Computed values

Calculations on Cl substituting for S in KLiS (P63/mmc) (1 in 8) with PBEsol yield a ΔE_sub of 0.88 eV.
Calculations on a (100)-oriented Be1 Te3 Zn2 surface (Imm2) (d_slab = 8.4 Å) with PBEsol yield a surface energy of 0.37 J m⁻².
Calculations on Cd on the Ti site (7-fold site) in Se4 Ti5 (I4/m) (site fraction 1/15) with r²SCAN+SOC (remark: doubtful: it includes the strain energy of another functional's geometry) yield a ΔE_sub of 2.41 eV.
Calculations on a neutral Na-on-Al antisite defect in Al1 Cs2 F6 Na1 (Fm-3m) (40-atom supercell) with revTPSS yield a total magnetic moment per cell of 2 μB and a maximum spin magnetic moment on a single atom of 0.193 μB.
With LDA, we obtain for Cd1 Mg3 O5 Zn1 (P1) (remark: doubtful: it includes the strain energy of another functional's geometry) a mixing energy relative to CdZn₄O₅ and CdMg₄O₅ in the I-4 structure of -3.544 meV atom⁻¹.
Calculations on a (010)-oriented As1 In5 N1 P3 surface (Cm) (d_slab = 4.0 Å) with PBEsol yield a surface energy of 0.53 J m⁻².
Calculations on a (10-10)-oriented In3 Ir2 Mg3 Rh1 surface (P-62m) (d_slab = 19.9 Å) with HSE06 yield a theoretical energy gap of 0.00 eV.
With GW (G0W0@r²SCAN), we obtain for Bi on the Te site (site 2 of 2) in Cd2 Mg2 S1 Te3 (C2) (site fraction 1/12) a theoretical maximum bandgap in the neighbourhood of the Fermi energy of 0.858 eV and a theoretical gap between the highest occupied and lowest unoccupied levels of 0.858 eV.
Calculations on a neutral interstitial C atom in Fe3 Ni4 Pd1 Pt4 (Pm) (pure-element reservoirs, 24-atom supercell) with PBEsol yield a formation energy E_f of 1.00 eV.
With r²SCAN+D3(BJ), we obtain for a 2D slab of Pt1 S2 (R-3m) (number of layers: 1) an electron affinity of 4.58 eV.
Calculations on a neutral Os self-interstitial in Ba1 Fe1 O6 Os1 (P312) (27-atom supercell) with BLYP (remark: doubtful) yield a D(E) averaged from about 0.4 eV below to about 0.4 eV above EF of 0.471 states/eV per atom, a spin polarization near the Fermi level of -4.33 %, a total magnetic moment per cell of 8.771 μB and a maximum spin magnetic moment on a single atom of 3.397 μB.
With LDA, we obtain for a (110)-oriented Li2 O1 surface (P4₂/mnm) (d_slab = 12.1 Å) an IP of 3.45 eV.
Calculations on a (11-20) film of SrAlSiH (about 8 Å thick, with Cl for the outermost H) with PBEsol yield a separation of the outermost nuclei along the surface normal of 9.691 Å and a nearest-neighbour separation between a substitutional atom and the host film of 2.253 Å.
With r2SCAN, we obtain for a (101)-oriented Nb1 Pd1 surface (P4/mmm) (d_slab = 11.5 Å) an E_vac − EF of 4.60 eV.
Calculations on Ba1 Ca1 Sn2 Zn2 (P-3m1) with PBEsol yield an elastic stiffness c33 of 44.10 GPa, an elastic stiffness c44 of 33.75 GPa, a ν_VRH of 0.215, a longitudinal sound velocity vl (polycrystalline) of 3.814 km s⁻¹, a transverse acoustic velocity vT in polycrystalline form of 2.298 km s⁻¹ and a Debye temperature from elastic wave velocities of 254.4 K.
With r²SCAN+rVV10, we obtain for Br3 Cl1 Co4 Se4 (P1) an E_form of -0.57 eV per atom.
Calculations on Ta on the Nb site in Al9 Nb1 Ti1 W1 (Cm) (site fraction 1/5) with PBEsol yield a D(E) averaged from about 0.4 eV below to about 0.4 eV above EF of 0.277 states/eV per atom.
Calculations on a (100)-oriented Ag1 Cu1 Mg4 surface (I422) (d_slab = 6.5 Å) with HISS yield a theoretical energy gap of 0.00 eV.
With PBEsol+DMFT, we obtain for the (111) surface of Mn3Pt (Pm-3m) (4.1 Å film) a largest persistent d-electron local moment in the paramagnet of 1.017 μB, a largest instantaneous d-shell magnetic moment of 2.371 μB and a quasiparticle mass enhancement of 2.097.
With PBEsol, we obtain for a (110)-oriented Hf1 Ru1 Sc4 surface (P4/mmm) (d_slab = 9.0 Å) a D(E) averaged from about 0.2 eV below to about 0.2 eV above EF of 1.288 states/eV per atom.
Calculations on Ag8In3 (C2/m) with r2SCAN yield a volume of 18.5 Å3/atom.
Calculations on Ra on the Cs site in Br1 Cs2 I5 Th1 (I4mm) (site fraction 1/8) with PBEsol yield a ΔE_sub of 0.73 eV.
Calculations on Si on the Ge site in Ge3 P4 (P-43m) (site fraction 1/24) with BLYP+D3(BJ)-ATM yield a ΔE_sub of -0.36 eV.
With r2SCAN, we obtain for Ba1 Ge2 Ir1 Pt1 (I-4m2) a D(E) averaged from about 0.4 eV below to about 0.4 eV above EF of 0.409 states/eV per atom.